Rb₂Ga₂Se₃ in C2/m by r²SCAN+rVV10 => electron m* at 22° relative to [101̄] 0.27 m_0, electron effective mass along the b axis 0.29 m_0, electron m* at 5° relative to [101] 0.35 m_0
Cs₂Mo₂O₅(HAsO₄)₂·H₂O in P1̄ by r2SCAN meta-GGA => electron m* at 12° relative to [101̄] 39 m_0
KMnScS₃ in Cmcm by r2SCAN meta-GGA => electron mass parallel to the c-axis 0.94 m_0, electron effective mass along a 1.7 m_0
K2U3O8(IO3)4 in P-1 by r2SCAN meta-GGA => electron effective mass along a 13 m_0
orthorhombic BaNb₂O₆ in C222₁ by r2SCAN meta-GGA => electron effective mass along a 0.57 m_0, electron mass parallel to the c-axis 7.8 m_0, electron effective mass along the b axis 8.4 m_0
Cs₃Y₂Br₉ in R3̄c by r²SCAN+rVV10 => m_n* parallel to the (001) plane 14 m_0, electron mass parallel to the c-axis 1.8 m_0
Na₂ZnMn₂O₆ in C2/m by r²SCAN+U => electron effective mass along the b axis 1.8 m_0, electron effective mass along a direction 6° from [100] 2.6 m_0, electron m* at 6° relative to the a–b plane normal 4.0 m_0
orthorhombic Ag2SO4 in Fddd by r2SCAN meta-GGA => electron mass parallel to the c-axis 0.41 m_0, electron effective mass along the b axis 0.50 m_0, electron effective mass along a 0.56 m_0
C₉H₁₆B₉NO in P1̄ by r²SCAN+rVV10 => electron m* at 14° relative to [11̄1̄] 7.7 m_0, electron m* at 30° relative to [111] 17 m_0
ZnNiF4 in P-1 by r²SCAN+U => electron m* at 14° relative to [111] 0.65 m_0, electron m* at 22° relative to the a–b plane normal 0.67 m_0, electron m* at 22° relative to [11̄0] 0.78 m_0
RbPu₂O₇ in Imma by r2SCAN meta-GGA => electron effective mass along the b axis 1.3 m_0, electron mass parallel to the c-axis 7.1 m_0, electron effective mass along a 18 m_0
RbLuSiS4 in Pnma by r²SCAN+rVV10 => electron effective mass along the b axis 0.54 m_0, electron mass parallel to the c-axis 0.79 m_0
RbGdMo₂O₈ in P3̄m1 by r2SCAN meta-GGA => m_n* parallel to the (001) plane 1.1 m_0, electron mass parallel to the c-axis 6.5 m_0
V₃SI₃Br₄ in Cm by r²SCAN+U+rVV10 => electron effective mass along the b axis 5.4 m_0, effective mass of conduction electrons along a direction inclined 15° to the reciprocal lattice vector a* 5.6 m_0, electron effective mass m_e* at 15° from c 16 m_0
Tl₂TiS₄ in Pbca by r²SCAN+rVV10 => electron effective mass along a 2.4 m_0, electron effective mass along the b axis 2.8 m_0, electron mass parallel to the c-axis 5.5 m_0
AsPoBr in P3m1 by r²SCAN+rVV10 => m_n* parallel to the (001) plane 0.18 m_0, electron mass parallel to the c-axis 0.13 m_0